Computed values

r2SCAN+rVV10 run on amorphous SiO2 with 4.1 OH per nm², band of the Si-O stretch of OH bonded to Si (mixed with the motion of the slab's own bonds; the lower in wavenumber of 2 such; one mode per cell) at the reacting site before the step O-H* + SiH2I2 → O-SiH2I* + HI, 1.5 nm² cell (remark: one small patch, and a learned potential made the glass; less sure, as it couples to atoms that were held) finished: share of the assigned vibration in the band = 76 %
r2SCAN+rVV10 run on amorphous InGaZnO4 slab bearing 6.9 OH per square nanometer of surface, band of the Ga-O stretch of O bonded to Ga and Mo (mixed with the Mo-O stretch of O bonded to Ga and Mo; one mode per cell) at the reacting site before the step O-MoO2Cl* + H2O → O-MoO2(OH)* + HCl (earlier: MoO2Cl2 binds at O-H and loses Cl as HCl), 1.2 nm² cell (remark: one small patch, and a learned potential made the glass; less sure, as it couples to atoms that were held) finished: share of the assigned vibration in the band = 65 %
r2SCAN+rVV10 run on bare Mo(110) surface, band of the bend of CH bonded to two C and Mo (mixed with the C-C stretch of CH bonded to two C and Mo; the higher in wavenumber of 2 such; one mode per cell) at the reacting site after the step RuCp2 → Ru(C5H5)* + C5H5*, 1.1 nm² cell (remark: the product may have lower forms) finished: share of the assigned vibration in the band = 50 %
r2SCAN+rVV10 run on O/Ru(0001) at θ = 1/4 ML, hcp hollow sites, (2×2), band of the rock of CH3 bonded to Si (the highest in wavenumber of 3 such; 3 modes per cell) at the reacting site after the step SiMe3(NMe2) → SiMe3* + NMe2*, 1.0 nm² cell (remark: the product may have lower forms) finished: share of the assigned vibration in the band = 69 %
r2SCAN+rVV10 run on H/Si(110) (H-capped everywhere but the reacting site), band of the symmetric B-Cl stretch of Cl bonded to B (mixed with the motion of the slab's own bonds; Si-B stretch of B bonded to two Cl and Si; the lower in wavenumber of 2 such; one mode per cell) at the reacting site after the step BCl3(g) → BCl2* + Cl* (at two bonded surface atoms (bare Si and bare Si)), 1.3 nm² cell (remark: the product may have lower forms; less sure, as it couples to atoms that were held) finished: share of the assigned vibration in the band = 30 %
r2SCAN+rVV10 run on OH-covered monoclinic HfO2(-111) (2.3 terminal OH nm⁻², 2.3 bridging OH nm⁻²), band of the skeletal bend at CH bonded to two C and Ru (mixed with the antisymmetric Ru-C stretch of CH bonded to two C and Ru; one mode per cell) at the reacting site after the step O-H* + Ru(EtCp)(dmpd) → O-Ru(EtCp)* + Hdmpd (dmpd = 2,4-dimethylpentadienyl), 1.3 nm² cell (remark: the product may have lower forms) finished: share of the assigned vibration in the band = 50 %
r2SCAN+rVV10 run on (0001)-oriented β-Si3N4 with 6.0 NH2 and 6.0 NH surface species per nm², band of the symmetric N-C stretch of CH3 bonded to N (mixed with the rock of CH3 bonded to N; one mode per cell) at the reacting site after the step N-H* + SiMe3(NMe2) → N-SiMe2(NMe2)* + CH4, 1.5 nm² cell (remark: the product may have lower forms) finished: share of the assigned vibration in the band = 60 %